compound  space group  case  functional  static dielectric constant
NaBaSF  P4/nmm  +3.6% uniaxial strain along [001], other dimensions held  r2SCAN meta-GGA  12.4